| Formula | Space group | System | Theory | Remark | Result |
|---|---|---|---|---|---|
| InAlP2 | P-4m2 | interstitial Ar | r2SCAN with HSE06 band edges | the carriers may be the host's own; a lower state may be missing; a further charge may be stable | highest stable charge 2 e; lowest stable charge 0.00 e |
| ligand redistribution AlHF2(g) + BH3(g) → AlH2F(g) + BH2F(g) | - | - | CCSD(T)//ωB97X-D3(BJ) | not checked against measurements | reaction enthalpy at 298 K 41.2 kJ/mol |
| bixbyite Y2O3 | - | Bi replacing Y (Bi_{Y}), at the Y site with 6 O neighbors (average distance 2.28 Å), spin moment 0 μB in the +2 charge state and 1 μB in the +1 charge state | r2SCAN | one charge is never the lowest (negative U); such values missed their lab check | relaxation energy (charge +2, from the geometry of charge +1) 1.11 eV; Huang Rhys factor (charge +2, from the geometry of charge +1) 18; effective phonon energy (charge +2, along the +2/+1 configuration coordinate) 56 meV; relaxation energy (charge +1, from the geometry of charge +2) 1.25 eV; Huang Rhys factor (charge +1, from the geometry of charge +2) 22; effective phonon energy (charge +1, along the +2/+1 configuration coordinate) 52 meV |
| alpha-quartz SiO2 | P3221 | P on Si's site next to Zr on Si's site, charge 0, spin 1/2, about C1 symmetry, nucleus: O with 1 P at 1.60 Å and 1 Si at 1.63 Å, 1.6 Å from the atom with the most spin | HSE06 | this charge is never the stable one | principal ¹⁷O hyperfine value (smallest in size) -34.5 MHz; principal ¹⁷O hyperfine value (middle in size) -34.8 MHz; principal ¹⁷O hyperfine value (largest in size) -51.3 MHz; core-polarization part of the isotropic ¹⁷O hyperfine coupling 3.44 MHz |
| amorphous InGaZnO_x (In/Ga/Zn molar ratio 1/1/2) | - | Zn atom (bonded to 4 O; 2.77 Å from the defect) at an O vacancy holding two H (charge +2; as one H on metal and a hydroxyl; the missing O was bonded to 1 Ga and 2 Zn; nearest metals Ga at 1.9 Å, Zn at 2.0 Å, Zn at 2.5 Å, Ga at 3.3 Å and Zn at 3.4 Å) | HSE06 on r2SCAN geometries | such values missed their lab check; a learned potential made the glass | quadrupole coupling C_Q of ⁶⁷Zn 29.9 MHz |
| Br-modified Cu(110) (11.2 Br nm⁻² added to the bare surface) | - | recoil ejection of Br from the surface, Br recoil perpendicular to and away from the surface, outermost site, 2 Br–Cu surface bonds, cell area 0.72 nm², 0 K | r2SCAN molecular dynamics | this method missed its lab check on differences between elements' cohesive energies | threshold recoil energy 4.36 eV; ratio of the threshold recoil energy to the frozen-atom removal energy 1.18 |
| individual Ru adatom on Au(111) at +1.5% (tensile) in-plane biaxial strain | - | - | r2SCAN+rVV10 | this method missed its lab check on metal adatoms | adsorption energy from the free atom (negative if bound) -3.397 eV |
| hexagonal HfB2 | P6/mmm | Si interstitial (Si_{i}) | RPBE on r2SCAN geometries | not checked against measurements; may not be converged with the cell's size; it pushes an atom of B off its site | solution energy (against bulk Si) 8.13 eV |
| hexagonal La2O3 | P-3m1 | Y replacing La (Y_{La}), charge +1, spin 1/2, about C1 symmetry, nucleus: La with 7 O at 2.33 to 2.80 Å, 2.8 Å from the atom with the most spin | HSE06 | the isotropic part lacks core polarization | isotropic ¹³⁹La hyperfine coupling a -14.2 MHz; axial ¹³⁹La hyperfine coupling b (A∥ = a + 2b) -0.78 MHz |
| non-polar orthorhombic (Pbcn) HfO2 with Sr on 6.25% of the cation sites and compensating vacancies on 3.12% of the O sites, with the dopants filling adjacent cation planes in turn, normal to the polar phase's c axis | - | Hf30Sr2O62 supercell, cell shape and volume relaxed to zero stress | r2SCAN+rVV10 | - | volume per cation site 36.50 Å³ |
| ordered Hf0.5Zr0.5O2 | Pc | W replacing Hf (W_{Hf}), polar orthorhombic phase, Hf and Zr in alternate (001) planes, charge +1, spin 1/2, about C1 symmetry, nucleus: Zr with 7 O at 2.02 to 2.27 Å, 3.42 Å from the atom with the most spin | r2SCAN on HSE06 geometries | - | net spin on the atom (in its Voronoi cell) 0.010 electrons |
| β-Si3N4(0001) (NH2: 6.0 nm⁻², NH: 6.0 nm⁻²) | - | band of the Si-N stretch of NH2 bonded to Si (mixed with the motion of the slab's own bonds; 4 modes per cell) at the reacting site before the step Ru(chd)(CO)3 → Ru(chd)(CO)2* + CO (chd = 1,3-cyclohexadiene), slab model with a cell area of 1.5 nm² | PBEsol | such values missed their lab check in r2SCAN+rVV10 | harmonic wavenumber (intensity-weighted mean) 822 cm-1 |
| an intermediate of the gas-phase protolysis MoCp2Cl2 + N2H4 → Mo(NH2NH)Cp2Cl + HCl | - | singlet, whose only reacting bonds are the old H-N and the new Mo-N | PW6B95-D3(BJ)//ωB97X-D3(BJ) | not checked against measurements | enthalpy at 298 K relative to the separated reactants -34.5 kJ/mol |
| amorphous InGaO_x (In/Ga = 3/1) | - | O atom (bonded to 3 In; 3.43 Å from the defect) at an O vacancy holding two H (charge 0; as two H on metals; the missing O was bonded to 3 In and 1 Ga; nearest metals In at 2.1 Å, Ga at 2.2 Å, In at 2.3 Å, In at 2.4 Å and In at 3.3 Å) | r2SCAN | not checked against measurements; a learned potential made the glass; with the core hole its sign may differ | initial-state O 1s binding-energy shift (relative to its element's mean in the defect-free film) -0.57 eV; initial-state O 1s binding-energy shift (relative to the same atom without the defect) 0.06 eV |
| tetragonal Nb4N3 | I4/mmm | Sn replacing Nb (Sn_{Nb}), most favorable crystallographically distinct site | optB86b-vdW on r2SCAN geometries | not checked against measurements | solution energy (against bulk Sn and bulk Nb) 4.30 eV |
| InF3 + HN(CH3)2 → In(N(CH3)2)F2 + HF (protonolysis, gas phase) | - | - | r2SCAN-D4//ωB97X-D3(BJ) | - | reaction enthalpy at 298 K 32.6 kJ/mol |
| SnO2(110) (rutile, fluorinated, F coverage 9.3 nm⁻²) | - | reaction Sn* + 4 F* + CH3SH(g) → Sn vacancy + SnF3(SCH3)(g) + HF(g) at a top Sn atom (originally bonded to 5 O and 1 F), in-plane supercell area: 1.29 nm2 | RPBE//r2SCAN+rVV10 | r2SCAN+rVV10 missed its lab check on which materials etch; sensitive to the slab's thickness | overall reaction energy per atom removed 2.35 eV |
| reaction Ru(hfac)2(CO)2* → Ru(hfac)(CO)2* + hfac* on Ru(0001) precovered with 3.8 CO per nm² | - | 1.59 nm² cell, hfac: hexafluoroacetylacetonate | r2SCAN+rVV10//rev-vdW-DF2 | the same calculation in rev-vdW-DF2 missed its lab check on clean surfaces' barriers; a lower path may have been missed; DFT didn't follow the whole path; an earlier saddle may be higher | activation barrier from the adsorbed reactant 0.56 eV; energy of the transition state relative to the gas-phase reactant -3.30 eV |
| pristine molybdenum (110) substrate | - | O atom (bonded to C, and to 3 Mo of the surface) of intact adsorbed Ru(acac)3, coverage = 0.65/nm2 | r2SCAN ΔSCF on r2SCAN+rVV10 geometries | not checked against measurements; partly dissociated, with a bond stretched by over 18%; at best metastable, as a reacted form is lower | core-level O 1s binding-energy shift (relative to O bonded to 2 H in gaseous H2O, after adding the adsorbate-free surface's work function) -3.24 eV; initial-state part of the O 1s shift (relative to O bonded to 2 H in gaseous H2O, after adding the adsorbate-free surface's work function) 2.29 eV; final-state (screening) part of the O 1s shift (relative to O bonded to 2 H in gaseous H2O, after adding the adsorbate-free surface's work function) -5.53 eV |
| Ge(111):H (1 H per top Ge) | - | etch step (*Ge)GeBr3 → *GeBr + GeBr2(g) (GeBr2 leaving), lateral cell size: 1.25 nm² | HSE06-D3(BJ)//r2SCAN+rVV10 with a ωB97M-V cluster correction | r2SCAN+rVV10 missed its lab check on barriers | activation barrier 1.15 eV; overall barrier (largest rise from any state to a later one, desorption included) 1.15 eV |
| solid Er(C9H15O2)3(bipy) (C9H15O2 has SMILES CC(C)C(=O)C=C([O-])C(C)C) | - | molecular solid, space group: P-1, formula units per primitive cell: 4 | rev-vdW-DF2 | - | density 1.406 g/cm³ |
| reaction Co(tmeda)Cl2(g) + 3 SiH3CH3(g) → CoSi2(s) + tmeda(g) + SiCl2(g) + 3/2 C2H2(g) + 15/2 H2(g) | - | tmeda: tetramethylethylenediamine | optB88-vdW//rev-vdW-DF2 | this method missed its lab check, putting depositions too far uphill | electronic reaction energy 5.08 eV; reaction free energy with each gas at 1 bar (200 °C) 0.22 eV; reaction free energy with each gas at 1 bar (300 °C) -0.60 eV; reaction free energy with each gas at 1 bar (400 °C) -1.44 eV |
| amorphous GaZnO_x (Ga/Zn = 1/2) | - | O atom (neighbours Ga at 1.81 Å (which has 4 O), Zn at 1.88 Å (4 O), Zn at 2.06 Å (5 O)), no defects, quench no. 6, restructured to lower energy, spectral broadening 1 eV, energy calibration based on the experimental peak position of ZnO | LAK with a full core hole on r2SCAN geometries | such values missed their lab check; a learned potential made the glass | onset of the O K-edge absorption (where the cross-section reaches 0.25 Mb) 531.81 eV; centroid of the O K-edge absorption (over 528 to 548 eV) 538.66 eV; peak energy of the O K-edge absorption (1st of 4 peaks) 534.3 eV; peak energy of the O K-edge absorption (2nd of 4 peaks) 536.9 eV; peak energy of the O K-edge absorption (3rd of 4 peaks) 541.0 eV; peak energy of the O K-edge absorption (4th of 4 peaks) 543.8 eV |
| near-interfacial O vacancy in the Al2O3/InP(001) heterostructure (In-terminated substrate) | - | 1.1 Å into the amorphous Al2O3 from interface 1, the upper cation-terminated (001) face of InP against Al2O3, total charge +1, reaction: H in the O vacancy → the vacancy + H on a nearby anion | HSE06 + transition-state theory with a kT/h prefactor | one path at one site in one model; the products have a lower arrangement; the end differs between HSE06 and r2SCAN; not checked against measurements | log10 of the zero-point-corrected reverse rate per second (at 125 °C) 9.0; log10 of the zero-point-corrected reverse rate per second (at 400 °C) 10.8 |
| CH3O-covered Al-terminated NiAl(100) | - | periodic surface cell of 1.0 square nanometres | r2SCAN+rVV10//rev-vdW-DF2 | not checked against measurements | mean formation energy per adsorbate (1.0 per nm², against CH4(g), H2O(g) and H2(g)) -0.84 eV; mean formation energy per adsorbate (4.0 per nm², against CH4(g), H2O(g) and H2(g)) -0.74 eV; mean formation energy per adsorbate (6.0 per nm², against CH4(g), H2O(g) and H2(g)) -0.71 eV; mean formation energy per adsorbate (7.0 per nm², against CH4(g), H2O(g) and H2(g)) -0.66 eV; mean formation energy per adsorbate (8.0 per nm², against CH4(g), H2O(g) and H2(g)) -0.60 eV; mean formation energy per adsorbate (9.0 per nm², against CH4(g), H2O(g) and H2(g)) -0.54 eV |
| Ir(EtCp)(CO)2 adsorbed on Ir(111) precovered with 1.9 (EtCp) per nm² | - | 1.61 nm² cell | optB88-vdW//rev-vdW-DF2 | the same calculation in rev-vdW-DF2 missed its lab check on clean surfaces; an adsorbate's ring lies on the surface, and has nearly left its metal | adsorption energy (negative if bound) -2.99 eV; change in adsorption energy from the clean surface (positive if weaker) 0.59 eV |
| gaseous SbO2(OH) | - | name: hydroxodioxoantimony | binary-encounter-Bethe (BEB) theory on G0W0 levels//ωB97X-D3(BJ) | this method missed its lab check | peak total electron-impact ionization cross section 8.91 Å² |
| AlAs | - | Si-Si pair (Si_{Al}–Si_{Al}), charge 0, Cs symmetry, local vibrational mode: the highest of 6 found about its light atoms | RPBE at r2SCAN's lattice | the defect has a further local mode, which wasn't calculated; may lie within the host's longitudinal optical band | harmonic wavenumber (64-site cell, one k-point) 404 cm-1 |
| insertion channel of the gas-phase SiCl2 + MoI4 reaction leading to Mo(SiCl2I)I3 | - | - | ωB97X-D3(BJ) | - | Mo-I distance (reacting bond in the first reactant) 2.53 Å; Mo-I Mayer bond order (reacting bond in the first reactant) 1.28; Hirshfeld charge on the Mo in the first reactant 0.34 e |
| c-In2O3 | - | Mn replacing In (Mn_{In}), 6-coordinate In site, mean In–O bond length 2.19 Å, spin-only moments 3 μB (charge +1) and 4 μB (charge 0), charge +1 in a higher-lying local minimum | HISS + one-dimensional multiphonon theory with HSE06 coupling | the host also self-traps holes; such values missed their lab check badly, and real capture can be far faster | direct multiphonon capture cross-section at 300 K (hole capture at charge 0) 8e-16 cm² |
| baddeleyite (ZrO2) | - | Sr-Ti pair (Sr_{Zr}–Ti_{Zr}), most stable configuration of each charge state | HSE06 | not checked against measurements | change in formation energy at a hydrostatic volume change of -1.5% (charge -2, Fermi level at the valence band top) 206 meV; change in formation energy at a hydrostatic volume change of +1.5% (charge -2, Fermi level at the valence band top) -183 meV; change in formation energy at -2% biaxial strain in the (001) plane (charge -2, Fermi level at the valence band top) 384 meV; change in formation energy at +2% biaxial strain in the (001) plane (charge -2, Fermi level at the valence band top) -326 meV; change in formation energy at -1% strain under uniaxial stress along [100] (charge -2, Fermi level at the valence band top) 123 meV; change in formation energy at +1% strain under uniaxial stress along [100] (charge -2, Fermi level at the valence band top) -126 meV |
| bare Ta(110) | - | ordered monolayer of the carboxylic acid C7H5F9O2 (R-COOH → RCOO* + ½ H2, R = 1H,1H,2H,2H-perfluorohexyl), 3.26 molecules per nm², 1 per cell | optB88-vdW on rev-vdW-DF2 geometries | not checked against measurements; noisy by about 0.05 eV | work function of the uncoated surface 4.97 eV |